First-principles data

Crystal & Space group & Case & Functional & Remark & Result \\
\hline
monoclinic CdTeSe$_{2}$ & C2/m, #12 & - & optB88-vdW & - & electronic density of states near the Fermi level (within about 0.2 eV) 0.186 states/eV per atom; arithmetic mean of the Voigt and Reuss shear moduli 19.05 GPa; polycrystalline Young's modulus (Hill) 50.16 GPa; Poisson's ratio (Hill) 0.316; longitudinal acoustic velocity (polycrystalline average) 3.450 km s⁻¹; transverse elastic wave velocity in the polycrystal 1.788 km s⁻¹ \\
trigonal Cr$_{2}$Ru & P-3m1, #164 & - & r2SCAN+SOC & doubtful & total magnetic moment per atom 0.70 μB per atom \\
rhombohedral BaReF$_{6}$ & R-3m, #166 & - & PBEsol & - & lowest optical-branch frequency at the BZ center (negative for an imaginary mode) -37.94 cm⁻¹ \\
hexagonal titanium diselenide & P6$_{3}$/mmc, #194 & - & r2SCAN+rVV10 & - & energy difference ΔE with respect to the R-3m phase 135.8 meV atom⁻¹ \\
tetragonal In$_{4}$Al$_{2}$Sb$_{3}$As$_{3}$ & P-4m2, #115 & biaxial ε$_{∥}$ = +2.4%, (001) plane & PET-OMat-S (machine-learned potential) & - & E(ε) − E(0) 6.847 meV atom⁻¹; average in-plane stress (σ$_{xx}$ + σ$_{yy}$)/2 (tensile > 0) 1.448 GPa \\
hcp krypton & P6$_{3}$/mmc, #194 & P = 1.5 GPa & r2SCAN+D3(BJ) & - & C$_{33}$ 22.83 GPa; C$_{44}$ 4.68 GPa; Poisson's ratio (Hill) 0.303 \\
tetragonal Nb$_{2}$MoRu & P4/mmm, #123 & - & OFR2 & - & electronic density of states near the Fermi level (within about 0.2 eV) 0.469 states/eV per atom; mean carrier speed at the Fermi energy 3.858 10⁵ m/s \\
monoclinic LaPd$_{4}$Al$_{3}$ & C2/m, #12 & biaxial ε$_{∥}$ = +1%, (0001) plane & PET-OMat-S (machine-learned potential) & - & volume 18.2 Å^3/atom \\
Sr2TeBr2 & R-3m & - & vdW-DF-cx & - & average electron effective mass 0.51 m_e \\
Zn6Hg2S6TeSe & Imm2 & - & PBEsol & - & directionally averaged hole effective mass (harmonic mean) 0.222 m_e \\
tetragonal Mn$_{2}$Ag$_{3}$ & I4/mmm, #139 & - & r2SCAN & not the ground state & formation energy from the elements 0.05 eV atom⁻¹ \\
triclinic C$_{7}$H$_{6}$N$_{4}$S & P-1, #2 & - & HSE06+D3(BJ) & - & computed band gap 2.88 eV \\
hexagonal molybdenum phosphide & P-6m2, #187 & biaxial ε$_{∥}$ = -2%, (11-20) plane & PBEsol & - & electronic density of states near the Fermi level (within about 0.2 eV) 0.397 states/eV per atom; mean carrier speed at the Fermi energy 6.133 10⁵ m/s; E(ε) − E(0) 17.79 meV atom⁻¹; average in-plane stress (σ$_{xx}$ + σ$_{yy}$)/2 (tensile > 0) -9.908 GPa \\
triclinic LaY$_{5}$Sc$_{2}$O$_{12}$ & P1, #1 & P = 6 GPa & HSE06 & - & energy at which optical absorption first reaches 10 per micrometre 6.534 eV; reflectance at 589 nm 10.24 %; refractive index at 589 nm 1.941; extinction coefficient at 589 nm 0.000; refractive index at 193 nm 2.593; extinction coefficient at 193 nm 0.064 \\
tetragonal FeCu$_{3}$Ni$_{3}$ & I4mm, #107 & - & SCAN+rVV10 & - & total magnetic moment per atom 0.58 μB per atom \\
monoclinic Ta$_{5}$Al & C2/m, #12 & - & PBEsol & - & bulk modulus K 190 GPa \\
CoNiCuAl2 & P3m1 & - & HSE06 & doubtful: it includes the strain energy of another functional's geometry & formation energy from the elements -0.14 eV atom⁻¹ \\
monoclinic ordered CaAl$_{1.5}$Ga$_{0.5}$Se$_{4}$ & Pm, #6 & - & N12 & - & volume 24.5 Å^3/atom \\
SrNi3B & Imma & - & MACE-MPA-0 (machine-learned potential) & - & bulk modulus K 94 GPa \\
cubic ZrRuCo$_{4}$ & F-43m, #216 & (001) biaxial strain, ε$_{∥}$ = +2%, ε$_{⊥}$ = 0 & SevenNet-0 (machine-learned potential) & - & E(ε) − E(0) 12.02 meV atom⁻¹; average in-plane stress (σ$_{xx}$ + σ$_{yy}$)/2 (tensile > 0) 7.260 GPa \\
orthorhombic ordered W$_{0.5}$Mo$_{0.5}$S$_{2}$ & Amm2, #38 & - & rev-vdW-DF2 & - & volume 18.2 Å^3/atom \\
trigonal Ce$_{2}$HfO$_{6}$ & P-3m1, #164 & uniaxially strained by -3% along [0001] & LDA & - & volume 11.9 Å^3/atom \\
orthorhombic Ca$_{2}$RuPdZn & Imm2, #44 & - & PBEsol & - & mass per unit volume 5.821 g/cc; avg. NN distance r$_{NN}$ 2.695 Å; a-axis length 4.163 Å; b lattice parameter 8.678 Å; c lattice constant 5.575 Å; ⟨d$_{NN}$⟩ (Ru site, 10-fold coordination) 2.862 Å \\
tetragonal NbAl$_{8}$ & I4/mmm, #139 & - & optB86b-vdW & - & electronic density of states near the Fermi level (within about 0.2 eV) 0.597 states/eV per atom \\